Simulation summary

With DFT (LDA), we obtain for CoNi3Se4 (P-43m) (-1% biaxial strain in the (110) plane) an energy relative to the unstrained structure of 0.952 meV atom⁻¹ and a half-trace of the in-plane stress tensor (compression negative) of -0.907 GPa. With PET-OMat-S (machine-learned potential), we obtain for MgMnCu4Zn2 (P4/mmm) (+3% biaxial strain in the (100) plane, other dimensions held) an energy relative to the unstrained structure of 16.26 meV atom⁻¹ and a half-trace of the in-plane stress tensor (compression negative) of 5.940 GPa. With r2SCAN+D3(BJ), we obtain for Nb$_5$Te$_2$ (I4/mmm) (+1% biaxial strain in the (001) plane) (remark: doubtful) an energy relative to the unstrained structure of 2.641 meV atom⁻¹. Calculations on CuAgB$_2$Se$_4$ (I$\bar{4}$) (+0.5% biaxial strain in the (001) plane) with BEEF-vdW yield an energy relative to the unstrained structure of 0.247 meV atom⁻¹ and a half-trace of the in-plane stress tensor (compression negative) of 0.432 GPa. Calculations on MgPbSn$_2$Se$_4$ (P2/m) (+1.8% shear strain between [100] and [010]) with DFT (LDA) yield an energy relative to the unstrained structure of 0.776 meV atom⁻¹ and a shearing stress of 0.547 GPa. With r2SCAN+rVV10, we obtain for Pb$_2$CdBr$_6$ (P$\bar{3}$1m) (-1.5% uniaxial strain along [11-20]) an energy relative to the unstrained structure of 0.657 meV atom⁻¹ and a uniaxial stress (tension positive) of -0.376 GPa. Calculations on hexagonal ZnTiO$_3$ (+1% biaxial strain in the (0001) plane) with DFT (r2SCAN) yield an energy relative to the unstrained structure of 2.644 meV atom⁻¹ and a half-trace of the in-plane stress tensor (compression negative) of 4.194 GPa. With DFT-PBEsol, we obtain for AgC$_2$N$_3$ (Cmcm) (-1% uniaxial strain along [001]) an energy relative to the unstrained structure of 0.238 meV atom⁻¹ and a uniaxial stress (tension positive) of -0.533 GPa.